Simulation summary

formula	symmetry	system	functional	energy of cleavage [J/m^2]
monoclinic TaMoReSe₆	Cm	nanosheet, 3 layers	PET-OMAD-S+D3(BJ) (machine-learned potential)	0.89
monoclinic RhSbS₃	P2₁/m	nanosheet, 3 layers	r²SCAN+D3(BJ)+SOC	0.36
orthorhombic TiS₅	Cmcm	nanosheet, 3 layers	r²SCAN+D3(BJ)	0.32
rhombohedral HfZrSnS₆	R3	nanosheet, 1 layer	r²SCAN+D3(BJ)	0.30
monoclinic HfZrS₂Te₂	Cm	nanosheet, 1 layer	r²SCAN+D3(BJ)-ATM+SOC	0.27
monoclinic Mo₃Re₂S₇Te₃	Cm	nanosheet, 1 layer	rVV10	0.48
monoclinic HfSeTe	Cm	nanosheet, 1 layer	r²SCAN+D3(BJ)	0.32
orthorhombic WMoSSe₃	Pmc2₁	nanosheet, 3 layers	HSE06+D3	0.39
monoclinic Sn₄GeS₅Se₅	Cm	nanosheet, 1 layer	r²SCAN+D3(BJ)	0.31
MnPSe4	C2/m	sheet, 2 layers	rVV10	0.45
KPb2C2O6F	P63/mmc	sheet, 1 layer	PET-OMAD-S+D3(BJ) (machine-learned potential)	0.72
tetragonal Au₂BrI	P4₂cm	nanosheet, 1 layer	r²SCAN+D3(BJ)	0.28
orthorhombic TiCl₂	Fmm2	nanosheet, 3 layers	HSE06+D3	0.25
monoclinic Ti₂Pt₃S₅Se₅	Cm	nanosheet, 2 layers	rVV10	0.43
monoclinic Mo₄S₅Se₂Te	Pm	nanosheet, 3 layers	HSE06+D3	0.39
monoclinic SrPb₂O₂Cl₂	C2/m	nanosheet, 3 layers	rVV10	0.41